Computed values

* GaVO4 (gallium vanadate) [#30]: vdW-DF2 (remark: doubtful: it includes the strain energy of another functional's geometry) ΔE_f -2.3 eV per atom
* ordered HfS1.6Se0.4, neutral Se on the S site (site 2 of 4) in a sheet, calculated in a cell of 30 atoms: DFT (r2SCAN) EA 5.0 eV
* rubidium potassium sodium antimonide RbKNaSb [#216], P dopant on a Sb site, 1-in-8 replacement: DFT (r2SCAN) cell length a 8.139 angstrom, average nearest-neighbor distance at the 8-coordinate dopant site 3.406 angstrom, change in cell volume per atom -2.178 %
* ordered W1.5Mo1.5Al [#155], (10-10) facet, film 4.0 angstroms in thickness: hybrid DFT (HSE06) DOS within ~0.2 eV of E_F 0.478 states/eV per atom
* ordered Mg0.625Zn0.375O [#139], Cu dopant on a Mg site (site 2 of 2), 1-in-10 replacement: DFT (r2SCAN) cell length a 5.997 angstrom, unit-cell parameter c 8.442 angstrom, average nearest-neighbor distance at the 6-coordinate dopant site 2.119 angstrom, change in cell volume per atom 0.260 %
* Co2CuAs2O8 [#2]: DFT (r2SCAN) (remark: doubtful) calculated widest band gap in the vicinity of the Fermi level 0.983 eV, calculated energy of the lowest unoccupied state relative to the highest occupied state 0.375 eV
* ordered Ta0.25Nb0.75Ir2 [#1]: DFT (LDA) (remark: doubtful: it includes the strain energy of another functional's geometry) ΔE_f -0.5 eV per atom
* silver manganese oxide AgMnO2 [#12], (100) facet, film 10.7 angstroms in thickness: DFT (r2SCAN) (remark: not the ground state) ionization energy 4.9 eV